r2SCAN+U gives iron(II) oxide in C2/c, no. 15 an energy gain ΔE of the spin-spiral (SS) state vs. the lowest collinear state of 0.0 meV per magnetic atom, a fraction of the spin-twist energy cost canceled by competing exchange interactions of 10 %, a canting angle from collinear alignment of the spin spiral's closest spins that rotate relative to each other of 0.00 ° and a magnitude of the spin-spiral wave vector q of 0 ° per nm.